MgCu4Sn-type GdMgNi₄ by r2SCAN → nearest neighbours (Ni–Ni) 2.43 Å, nearest neighbours (Mg–Ni) 2.88 Å, nearest neighbours (Gd–Ni) 2.89 Å